Crystal; Case; Theory; Remark; Result
cleavage of the AlH(NiPr2)–H bond in gas-phase AlH2(NiPr2); -; CCSD(T)//ωB97X-D3(BJ); not checked against measurements; BDE(0 K) 3.64 eV
amorphous In-Zn mixed oxide with a molar In-to-Zn ratio of 5:1; O atom (bonded to 2 In and 1 Zn at 1.84 to 2.07 Å), defect-free quenched configuration #4; r²SCAN with semicore states; "such values missed their lab check; a learned potential made the glass"; C_Q (e²qQ/h) of ¹⁷O 4.06 MHz
amorphous Ga-Zn mixed oxide with a molar Ga-to-Zn ratio of 1:1; O atom (neighbours Ga at 1.90 Å (which has 4 O), Zn at 1.98 Å (4 O), Zn at 1.99 Å (4 O), Zn at 2.03 Å (4 O)), defect-free, melt-quenched sample 7, broadened by 1 eV, energy scale aligned to the experimental peak of ZnO; r²SCAN with a full core hole; "such values missed their lab check; a learned potential made the glass"; "leading-edge position of the O K-edge XAS at σ_abs = 0.25 Mb 532.77 eV; centroid energy of the O K-edge absorption spectrum between 528 and 548 eV 538.57 eV; energy of the 1st of 2 peaks in the oxygen K-edge X-ray absorption spectrum 535.6 eV; O K-edge photoabsorption peak location (no. 2 of 2) 538.3 eV"
diamond cubic silicon; Se_{Si}-N_{Si} pair, charge 0, spin 1/2, about C3v symmetry, nucleus: Se with 3 Si at 2.42 to 2.43 Å, part of the defect, 2.42 Å from the atom with the most spin; r²SCAN on HSE06 geometries; "the cell is far too small for this state; sensitive to the k-mesh"; net spin within the atom's Voronoi cell 0.022 electrons
additional He atom in a-Ru50Ta50; average over structural realizations; r²SCAN; "not checked against measurements; a learned potential made the glass"; zero-point correction to the activation energy of permeation (from He gas) 0.07 eV
near-interface Ge dangling bond with three O back-bonds at GeO2/Ge(110); 2.0 Å into the amorphous GeO2 from interface 2, total charge 0, reaction: Ge• + H2 → Ge-H + H; r²SCAN+rVV10; "one path at one site in one model; an end point may not be fully relaxed; not checked against measurements"; forward activation energy 1.21 eV
Nb interstitial within a freestanding 2H-MoS2 monolayer; -; HSE; "the same atoms are lower as another defect; not checked against measurements"; binding energy of the free neutral atom to the sheet (positive if bound) 1.89 eV
H3O⁺-promoted hydrolysis of the Si–O bond in the Zr silicate model cluster SiF3-OZr(OH)3 in water; 3 extra explicit H2O, [etchant] = 1 M, associative pathway; PBE0-D3(BJ)/SMD//B3LYP-D4; "this method missed its lab check; includes the metal's uptake of water; the metal may hold too few waters; forms with a further bridge, which can be much lower, were left out"; "complexation free energy at 25 °C (reactant complex minus separated reactants) -38.6 kJ/mol; ΔG_TS1 referenced to the separate reactants (Si–O bond making and H transfer, T = 25 °C) 2.4 kJ/mol; relative Gibbs energy of intermediate 1 (adduct, 25 °C, separated reactants = 0) -26.1 kJ/mol; G(TS2) − G(separated reactants) for H transfer at 25 °C 18.5 kJ/mol; G(INT2, adduct) − G(separated reactants) at 25 °C -10.5 kJ/mol; ΔG(TS3, Si–O cleavage) vs. separated reactants at 25 °C 9.6 kJ/mol"
Si(OEt)4 adsorbed on α-cristobalite SiO2(101) with 4.9 F per nm²; adsorbed without dissociation, 0.61/nm²; r²SCAN+rVV10; -; "E_def,surf 0.06 eV; molecular deformation energy on adsorption 0.09 eV; interaction energy of the strained adsorbate and surface in the distortion/interaction analysis -0.88 eV; nonlocal dispersion contribution to the adsorption energy -0.54 eV"
amorphous In-Ga-Zn oxide (In:Ga:Zn = 5:1:6); In atom (bonded to 5 O at 2.08 to 2.15 Å), defect-free, quenched sample 5; r²SCAN with semicore states; "such values missed their lab check, which had only other elements; a learned potential made the glass"; ¹¹⁵In nuclear quadrupole coupling constant (C_Q) 277 MHz
reaction 2 Ni(Me-amd)2(g) + 3 SiH2I2(g) → Ni2Si(s) + 2 SiI3N(C(CH3)(NCH3))(CH3)(g) + 2 HMe-amd(g) + 2 H2(g); HMe-amd: N,N'-dimethylacetamidine, Me-amd: N,N'-dimethylacetamidinate; ωB97M(2) with measured sublimation enthalpies and rev-vdW-DF2's formation energy of the solid; the same calculation in ωB97M-V missed its lab check; reaction enthalpy ΔH at T = 298 K -4.60 eV
argutite (germanium dioxide); Os_{Ge} defect, total magnetization (μB): 0 for q = +2, 1 for q = +1; HISS; "a lower electronic state was found; such barriers missed their lab check, and real ones can be far lower"; "height of the crossing point above the initial-state minimum in the configuration coordinate diagram, hole capture at q = +1 0.02 eV; nonradiative hole capture barrier in the Marcus approximation, charge state +1 before capture 0.02 eV"